{"formula": "FeNiSi2", "sg": "R3", "xc": "r²SCAN", "mass per unit volume [g/cc]": 6.57, "energy above the convex hull of competing phases [meV per atom]": -2, "cohesive energy [eV atom⁻¹]": 5.05, "N(EF) [per eV per atom]": 0.17}
{"formula": "Pd3O2(P2O7)", "sg": "C2/m", "xc": "r²SCAN", "formation energy per atom [eV atom⁻¹]": -1.30}
{"formula": "K3Na2Se4I", "sg": "R3m", "xc": "r2SCAN+rVV10", "formation energy per atom [eV atom⁻¹]": -1.17}
{"formula": "Pb2AlBr7", "sg": "P1", "xc": "r2SCAN+rVV10", "calculated Eg^dir [eV]": 3.61}
{"formula": "ZrCrP", "sg": "Pnma", "xc": "r²SCAN", "mass per unit volume [g/cc]": 6.27, "energy above the convex hull of competing phases [meV per atom]": 21, "cohesive energy [eV atom⁻¹]": 5.20, "N(EF) [per eV per atom]": 0.26}
{"formula": "CuMn(CO3)2", "sg": "P-1", "xc": "r2SCAN+U", "calculated VBM–CBM gap [eV]": 0.63}
{"formula": "PdAl2S4", "sg": "P42/mcm", "xc": "r2SCAN+rVV10", "calculated Eg^dir [eV]": 0.60}
{"formula": "CeMg2Si2", "sg": "P4/mmm", "xc": "r²SCAN", "formation energy per atom [eV atom⁻¹]": -0.48}
{"formula": "KCdCl3", "sg": "Pnma", "xc": "GGA-PBE", "total magnetic moment per atom [μ_B/atom]": 0.00}
{"formula": "KB5C", "sg": "P4mm", "xc": "GGA-PBE", "mass per unit volume [g/cc]": 2.47, "energy above the convex hull of competing phases [meV per atom]": -62, "cohesive energy [eV atom⁻¹]": 5.85}
{"formula": "Zr4Co8Sn4C", "sg": "P42/mmc", "xc": "a learned potential, on a structure that the potential relaxed and DFT didn't", "MLIP-relaxed volume (no DFT relaxation) [A^3/atom]": 14.83, "energy of formation ΔEf from a machine-learned interatomic potential at the geometry optimized with that potential rather than DFT [eV atom⁻¹]": -0.285, "MLIP energy above competing phases (MLIP-relaxed structure, no DFT relaxation) [meV per atom]": 168}
{"formula": "NaCaUCl6", "sg": "P3", "xc": "r2SCAN+rVV10", "G [GPa]": 21.4, "Young's modulus of elasticity [GPa]": 55.6}